| formula | symmetry | case | method | remark | result |
|---|---|---|---|---|---|
| one Ru atom on unsupported 1H-MoS2 monolayer at 6% biaxial tensile strain with a closest pair of S vacancies split between the two faces | - | - | r2SCAN+rVV10 | this method missed its lab check | binding energy (at its deepest site, against the free atom, positive if bound) 6.77 eV; energy relative to the free atom (at the transition state for passing through) -6.20 eV; energy relative to bulk Ru (at its deepest site) -0.09 eV; energy relative to bulk Ru (at the transition state for passing through) 0.48 eV; energy relative to an adatom on the pristine sheet (at its deepest site) -3.51 eV; energy relative to an adatom on the pristine sheet (at the transition state for passing through) -2.94 eV |
| cubic copper (Cu) | Fm-3m, cubic | pair of nitrogen interstitials, 108-site supercell, 2.74 Å apart, sharing 2 host neighbours, each N beside 6 Cu | r²SCAN | not checked against measurements | binding energy (positive if they attract) -0.251 eV |
| lone copper adatom on suspended monolayer graphene with a carbon monovacancy | - | - | RPBE on r2SCAN+rVV10 geometries | the same calculation in r2SCAN+rVV10 missed its lab check | binding energy (at its deepest site, against the free atom, positive if bound) 3.01 eV; energy relative to the free atom (at the transition state for passing through) -1.82 eV; energy relative to an adatom on the pristine sheet (at its deepest site) -3.11 eV; energy relative to an adatom on the pristine sheet (at the transition state for passing through) -1.92 eV |
| lone In atom on a substrate-free pristine 1H-MoS2 single layer | - | - | RPBE on r2SCAN+rVV10 geometries | the same calculation in r2SCAN+rVV10 missed its lab check | binding energy (at its deepest site, against the free atom, positive if bound) 0.67 eV; energy relative to the free atom (at the transition state for passing through) 6.60 eV |
| lone chromium adatom on suspended monolayer 1H-WSe2 with a tungsten monovacancy | - | - | HSE06+rVV10 on r2SCAN+rVV10 geometries | the same calculation in r2SCAN+rVV10 missed its lab check | binding energy (at its deepest site, against the free atom, positive if bound) 8.39 eV; energy relative to an adatom on the pristine sheet (at its deepest site) -7.64 eV |
| lone Al atom on a substrate-free h-BN monolayer with a four-atom hole left by taking out one N and its three nearest neighbours | - | - | rev-vdW-DF2 on r2SCAN+rVV10 geometries | the same calculation in r2SCAN+rVV10 missed its lab check | binding energy (at its deepest site, against the free atom, positive if bound) 7.48 eV; energy relative to an adatom on the pristine sheet (at its deepest site) -7.16 eV |
| lone manganese adatom on suspended monolayer graphene with a subnanometre one-ring pore (six C atoms removed) whose 6 edge atoms are each capped by one hydrogen atom | - | - | r2SCAN+rVV10 | this method missed its lab check | binding energy (at its deepest site, against the free atom, positive if bound) 0.77 eV; energy relative to the free atom (at the transition state for passing through) 0.79 eV; energy relative to bulk Mn (at its deepest site) 2.68 eV; energy relative to bulk Mn (at the transition state for passing through) 4.25 eV; energy relative to an adatom on the pristine sheet (at its deepest site) -0.36 eV; energy relative to an adatom on the pristine sheet (at the transition state for passing through) 1.20 eV |
| one Na atom on unsupported monolayer h-BN with a hole formed by removing one N and its three neighbours, its 6 rim atoms each bonded to one H | - | - | r2SCAN+rVV10 | this method missed its lab check | binding energy (at its deepest site, against the free atom, positive if bound) 0.19 eV; energy relative to the free atom (at the transition state for passing through) 1.01 eV; energy relative to bulk Na (at its deepest site) 0.94 eV; energy relative to bulk Na (at the transition state for passing through) 2.15 eV; energy relative to an adatom on the pristine sheet (at its deepest site) -0.05 eV; energy relative to an adatom on the pristine sheet (at the transition state for passing through) 1.15 eV |